Simulation summary

At the r2SCAN level, V3Co2NiSi3 in Amm2 shows a V/N of 12.1 Å³/atom.

At the r²SCAN+rVV10 level, Y2Cr2S5 in P2_1/c shows a V/N of 19.7 Å³/atom.

At the r2SCAN level, BaAlRhO4 in P3 shows a V/N of 15.9 Å³/atom.

At the r²SCAN+U+rVV10 level, BiMnF6 in P2_1 shows a V/N of 13.0 Å³/atom.

At the r²SCAN+rVV10 level, Cu2SnTaTe5 in P6_3mc shows a V/N of 27.3 Å³/atom.

According to r2SCAN, Sr2AuGaS4 in Pmm2 (no spin) has a V/N of 26.4 Å³/atom.

According to r2SCAN, V6OsSi in Pm-3 has a V/N of 13.1 Å³/atom.

According to r2SCAN, HfMn2Be3 in P6/mmm (no spin) has a V/N of 11.3 Å³/atom.

At the HSE06 level, MgVO2 in R-3m shows a V/N of 9.6 Å³/atom.

According to r²SCAN+rVV10, CsGa3Te8Cl12 in P1 has a V/N of 33.3 Å³/atom.

According to r2SCAN, Mn3Ni in P4/mmm has a V/N of 13.5 Å³/atom.

At the r2SCAN level, SrNi2C2 in Pbam shows a V/N of 15.3 Å³/atom.